DFT results

MACE-MPA-0 (machine-learned potential) predicts that Cd2SnSiP4 in No. 121 has a frequency of the lowest Γ-point optical mode (negative values denote imaginary frequencies) of 57.05 cm-1.

DFT (PBEsol) gives Al5As3Se3 in Pmm2 a S-wave velocity of the polycrystalline material of 2.624 km/s and a Θ_D (elastic) of 302.3 K.

DFT (PBEsol) gives Mg2HgZnSeTe3 in No. 8 a conduction-band effective mass of 0.06 m₀.

DFT (PBEsol) gives In7PSb6 in No. 119 (remark: without LO-TO splitting) a highest Γ-point phonon frequency of 265 cm-1.

DFT-LDA predicts that boron monoselenide in No. 166 (+1% (0001) biaxial strain) has a theoretical energy gap of 1.47 eV.

DFT-LDA gives CsKBr2 in No. 166 a hole effective mass m_h* harmonically averaged over directions of 1.168 m₀.

HISS+SOC gives Zr4S2Se5Te in P3m1 a theoretical energy gap of 0.00 eV.

optB86b-vdW predicts that α-titanium in No. 194 has a bulk resistivity × MFP, basal plane of 12.69 10⁻¹⁶ Ω m² and a ρλ product along [001] of 9.876 10⁻¹⁶ Ω m².

HSE06 hybrid DFT predicts that BaSrAsI in No. 160 (-0.8% (11-20) biaxial strain) has a theoretical E_g^dir of 2.076 eV, an energy relative to the unstrained structure of 0.820 meV/atom and an average in-plane normal stress (+ tensile, − compressive) of -0.424 GPa.

HSE06 hybrid DFT predicts that Ti3Ru2CoAl3 in No. 189 has a frequency of the lowest Γ-point optical mode (negative values denote imaginary frequencies) of 126.0 cm-1.

r2SCAN+SOC gives TiNbMg in No. 44 (remark: doubtful: it includes the strain energy of another functional's geometry) an E_f of 0.18 eV/atom.

r2SCAN meta-GGA gives Na2LaBiS4 in No. 10 (+0.5% [100] uniaxial strain) a theoretical energy gap of 2.22 eV.